Within r2SCAN+D4, C2H6O2Se (C2/c) is found to have a computed electronic band gap of 5.06 eV.
Within HSE, trigonal SrTi(BO3)2 (P-31c) is found to have a computed electronic band gap of 4.78 eV.